Calculated properties

| formula | space group | system | theory | remark | result |
|---|---|---|---|---|---|
| amorphous SiO₂ with a methylated surface, used as a model of SiOCH, having 2.8 Si-CH₃ and 1.4 OH per square nanometer | - | reaction OH* + BuNH2 → C4H10N* + H2O (BuNH2 = butylamine), 1.45 nm² periodic slab model | HSE06-D3(BJ)//r2SCAN+rVV10 | r2SCAN+rVV10 missed its lab check on barriers; one patch of a glass that a learned potential made; the slab may have a lower form | ΔE‡ (from the adsorbed state) 1.61 eV; ΔETS (vs. separated reactants) 0.49 eV |
| Cr(CO)₆ on Si(100)-(2×1) with each dimer atom capped by a single H | - | adsorbed as the whole molecule, 0.85 per square nanometre | r2SCAN+rVV10 | - | adsorbate net charge from Bader analysis -0.05 e; change in vacuum level on adsorption 0.00 eV |
| Ti | No. 194 | substitutional copper impurity (CuTi) | PBEsol on r2SCAN geometries | not checked against measurements | solution energy of Cu relative to bulk Cu 0.13 eV |
| amorphous multicomponent oxide with In, Ga and Zn cations in a mole ratio of 4:2:3 | - | In atom (bonded to 6 O; 3.08 Å from the defect) at interstitial H (charge +1; as a hydroxyl; nearest metals Zn at 2.4 Å, In at 2.5 Å, Zn at 2.6 Å, In at 2.7 Å and Ga at 3.0 Å) | HSE06 on r2SCAN geometries | such values missed their lab check, which had only other elements; a learned potential made the glass | indium-115 quadrupolar coupling C_Q -233 MHz |
| adlayer of atomic Mo on Mo/Si-terminated tetragonal MoSi2(110) | - | periodic surface cell of 1.25 square nanometres | rev-vdW-DF2 | - | φ (coverage 0.8 nm⁻²) 4.15 eV; mean Bader partial charge summed over each adsorbate, at 0.8 adsorbates per square nanometer -0.10 e; φ (coverage 16.8 nm⁻²) 5.31 eV; mean Bader partial charge summed over each adsorbate, at 16.8 adsorbates per square nanometer 0.01 e |
| HNMe2 adsorbed on bare anatase TiO2(101) | - | coverage 0.86 per nm², intact | RPA@PBEsol//r2SCAN+rVV10 | - | adsorbate binding energy Eb (more negative = stronger binding) -1.40 eV |
| aqueous GeH₂(OH)-SnH₃ + OH⁻ reaction (Ge–Sn cleavage, GeSn cluster model) | - | 3 more waters included explicitly, 1 mol dm⁻³ etchant, proceeds directly with no adduct | ωB97M-V/C-PCM//B3LYP-D4 | this method missed its lab check; the change with temperature is unreliable | base-10 logarithm of the per-bond Eyring rate in s⁻¹ at 80 °C and an etchant concentration of 1 mol L⁻¹ 0.5 |
| gas-phase reaction Al(N(CH3)2)2(iPr-amd) → Al(N(CH3)2)2 + iPr-amd | - | iPr-amd: N,N'-diisopropylacetamidinate | r2SCAN+rVV10//PBE0-D3(BJ) | not checked against measurements | ΔH_rxn at 298 K 473.0 kJ/mol |
| the product complex of the gas-phase protolysis Rh(acac)(cod) + HI → Rh(cod)I + Hacac | - | singlet; Hacac: acetylacetone (enol), acac: acetylacetonate, cod: 1,5-cyclooctadiene | ωB97M-V//ωB97X-D3(BJ) | not checked against measurements | H − H(separated reactants) at 298 K -70.5 kJ/mol |
| aqueous Si(OSiH₃)₂(OCH₃)-OSiH₃ + HF + H₃O⁺ reaction (Si–O cleavage, SiO₂ cluster model) | - | explicit solvation by 3 extra waters, 1 molar etchant in preassociated form, associative channel | ωB97M-V/SMD//B3LYP-D4 | this method missed its lab check | Δ‡G at 25 °C (greatest increase from the reactants or any preceding local minimum) 61.8 kJ/mol; log10 of the per-bond transition state theory rate in s⁻¹ at 25 °C with 1 M preformed etchant complex 2.0 |
| gas-phase DEA channel Hf(CF₃)Cl₃ + e⁻ → HfCl₃ + CF₃⁻ | - | - | r2SCAN-D4//ωB97X-D3(BJ) | not checked against measurements | thermodynamic energy threshold E_thr at 0 K 1.48 eV |
| a free-standing (101) film of 6 cation layers cut from tetragonal (P42/nmc) HfO2 | - | indexed on a 3.6 × 3.6 × 5.2 Å cell, bare, doped with 1 Si for Hf per 45 Å² cell, dopants in the middle layers | r2SCAN+rVV10 | not checked against measurements; the k-mesh can miss a band edge | depth of the valence band maximum below the higher of the two surface vacuum levels 7.05 eV; E_vac − E_VBM at the surface with the lower E_vac 6.93 eV; electron affinity (EA) at the higher-vacuum-level face 2.72 eV; electron affinity of the surface with the lower vacuum level 2.61 eV; calculated VBM–CBM gap (counting any surface states) 4.32 eV |
| amorphous Al₂O₃ with 7.2 OH per 100 Å² of surface | - | MoCl5 adsorbed on a full inhibitor layer of aniline (bound by aniline + OH* → C6H6N* + H2O; 4.5 per nm²), less one molecule per cell,, 1.11 nm² slab cell, gas phase at 10 Pa | transition-state theory on HSE06-D3(BJ)//r2SCAN+rVV10 | not checked against measurements; one patch of a glass that a learned potential made; the adsorbed precursor has a lower state, perhaps behind a barrier; the slab has a lower form; with estimated vibrations | log10 of the equilibrium site occupancy (fraction of sites) by the intact molecule at 400 °C, neglecting reactions -8.0 |
| pseudomorphic Au film on Al(111) | - | - | r2SCAN+rVV10 | - | biaxial coherency strain relative to the film's own unstrained face-centered cubic (111) plane (positive in tension) -2.7 % |
| bare NiAl(110) surface | - | F atom (bonded to C) of intact adsorbed CF, surface coverage 1.08 nm⁻² | PBEsol ΔSCF on r2SCAN+rVV10 geometries | its lab check passed, but had no case like this; at best metastable, as a reacted form is lower | F 1s core-level binding energy (CLBE, Fermi-level reference, aligned to one measured peak) 684.98 eV |
| monoclinic ZrO₂ | No. 14 | hydrogen interstitial defect adjacent to an oxygen vacancy (Hᵢ–V_O), charge -2, spin 1/2, on the O site with 4 Zr at a mean 2.21 Å, about C1 symmetry, nucleus: Zr with 6 O at 2.11 to 2.29 Å, with the most spin | PBEsol on HSE06 geometries | hardly checked against measurements for such a metal; the orbital term is left out, and may be large; the isotropic part lacks core polarization | ⁹¹Zr anisotropic hyperfine coupling constant b (A∥ = a + 2b) 6.78 MHz |